First-principles data

[HSE06 ΔSCF on r2SCAN+rVV10 geometries] OH-terminated amorphous Al2O3 (7.2 OH nm⁻²), surface Al atom (bonded to 3 O, and to O of the adsorbate; 1.5 Å below the adsorbate-free surface's top heavy atom) beside intact adsorbed Ti(OiPr)4, adsorbed at a surface density of 0.45 × 10¹⁴ per cm² (remark: its lab check passed, but had no case like this; one small patch, and a learned potential made the glass; the surface is metastable, as it has a lower form; a bond of the surface opens): Al 2p3/2 binding energy shift relative to the substrate peak = 0.41 eV
[r2SCAN ΔSCF on r2SCAN+rVV10 geometries] clean AlN(10-10) slab, surface Al atom (bonded to H and 3 N; 0.1 Å above the adsorbate-free surface's top heavy atom; one of 2 alike) beside reacted Si2H6 (split into H4Si2 (on N) and 2 × H (on Al)), adsorbed at a surface density of 1.08 × 10¹⁴ per cm² (remark: its lab check passed, but had no case like this; other products may be lower): Al 2p3/2 binding energy shift relative to the substrate peak = 0.34 eV, initial-state contribution to the Al 2p3/2 core-level shift relative to the substrate peak = 0.16 eV, relaxation contribution to the Al 2p3/2 chemical shift with respect to the substrate peak = 0.18 eV